DFT results

- TiNiGe2 (P4/nmm), (1 0 0) face, 3.7 Å thin film: HSE06 DOS near EF (about ±0.2 eV) 0.671 states/eV per atom
- FeNi5 (P4/mmm), (110) surface, 3.5 Å film: HSE06 DOS near EF (about ±0.2 eV) 0.185 states/eV per atom, near-EF spin polarization 17.77 %, highest spin moment of any atom 3.375 μB
- Ca2LaZn2Ga2 (R-3m), (11-20) face, 4.4 Å thin film: GGA-PBEsol DOS near EF (about ±0.2 eV) 0.770 states/eV per atom
- TaPtSe3Te (Cm), two-dimensional structure, layer count 3: r2SCAN+SOC DOS near EF (about ±0.2 eV) 0.557 states/eV per atom
- titanium aluminide (Pmma): LDA DOS near EF (about ±0.2 eV) 1.113 states/eV per atom
- Ag2GaAl6 (C2/m), (1 0 0) face, 16.9 Å thin film: GGA-PBEsol DOS near EF (about ±0.2 eV) 0.450 states/eV per atom
- AuCu2NiSn2 (C2/m), (1 0 0) face, 13.0 Å thin film: HSE03 DOS near EF (about ±0.2 eV) 0.351 states/eV per atom
- LaIrSb (P-62m), (10-10) surface, 19.4 Å film: r²SCAN DOS near EF (about ±0.2 eV) 0.422 states/eV per atom
- LaRuNAs (P4/nmm): r2SCAN+SOC DOS near EF (about ±0.2 eV) 0.367 states/eV per atom
- GeSiCSn (Pmm2), (0 1 0) face, 9.4 Å thin film: HSE06 DOS near EF (about ±0.2 eV) 0.266 states/eV per atom
- In2PAs (P-6m2): r2SCAN+rVV10 DOS near EF (about ±0.2 eV) 0.333 states/eV per atom, mean Fermi speed 6.872 10⁵ m/s
- Ta6Ru7 (R-3m), (10-11) face, 4.4 Å thin film: r²SCAN DOS near EF (about ±0.2 eV) 1.059 states/eV per atom
- Sc2InS (R-3m), (11-20) face, 7.1 Å thin film: LDA DOS near EF (about ±0.2 eV) 0.776 states/eV per atom
- MoRuAl (I4mm): r²SCAN DOS near EF (about ±0.2 eV) 0.489 states/eV per atom, mean Fermi speed 4.587 10⁵ m/s
- LiYCu2P2 (P-3m1), (10-10) surface, 6.8 Å film: optB88-vdW DOS near EF (about ±0.2 eV) 0.176 states/eV per atom
- FeCoHfSi2 (I-4m2), (1 0 0) face, 5.6 Å thin film: HISS DOS near EF (about ±0.2 eV) 0.342 states/eV per atom